{"compound": "ZnPd4Sr2P3", "space_group": "C222", "system": "Au replacing Pd (site 1 of 3), on 1 of 12 sublattice sites", "method": "DFT (r2SCAN)", "energy of substitution [eV]": 0.75}
{"compound": "ZrTiGe2O8", "space_group": "P2", "system": "Si substituting for Ge (site 1 of 2), 1 in 4", "method": "DFT-PBEsol", "energy of substitution [eV]": -2.96}
{"compound": "eta2-CuAl", "system": "Ni replacing Cu (site 2 of 3), on 1 of 15 sublattice sites", "method": "DFT (LDA)", "remark": "doubtful: it includes the strain energy of another functional's geometry", "energy of substitution [eV]": -0.96}
{"compound": "η-Cr3Nb3C", "system": "Ti replacing Nb, on 1 of 12 sublattice sites", "method": "DFT-PBEsol", "energy of substitution [eV]": -0.22}
{"compound": "Al6Ge5", "space_group": "R-3c", "system": "Ga replacing Ge (6-fold site), on 1 of 30 sublattice sites", "method": "r2SCAN+SOC", "remark": "doubtful: it includes the strain energy of another functional's geometry", "energy of substitution [eV]": 0.37}
{"compound": "In4Co2La3", "space_group": "P3", "system": "Hg replacing In (next to 3 In and 6 La), on 1 of 12 sublattice sites", "method": "DFT-PBEsol", "energy of substitution [eV]": -0.25}
{"compound": "SnGe8C", "space_group": "Cm", "system": "Al replacing Ge (site 4 of 8), on 1 of 24 sublattice sites", "method": "AM05", "remark": "doubtful: it includes the strain energy of another functional's geometry", "energy of substitution [eV]": 0.46}
{"compound": "MgSc2InN", "space_group": "P4/mmm", "system": "O substituting for N, 1 in 8", "method": "DFT-PBEsol", "energy of substitution [eV]": -2.32}